DFT results

Compound  Symmetry  Case  Method  Remark  Result
monoclinic ZrO2  P21/c  Ni substitutional on Zr (Ni_Zr), Q = +2, S = 1, ~C1  HSE06  a lower, rearranged state exists  total nickel spin population -0.05 electrons; total oxygen spin population 2.11 electrons; total zirconium spin population -0.06 electrons
diamond cubic Si  -  Ni-S pair (Ni_i–S_Si), charge state +1, total spin 1/2, approximate point group C1  HSE06  -  total nickel spin population 0.27 electrons; total sulfur spin population 0.06 electrons; total silicon spin population 0.67 electrons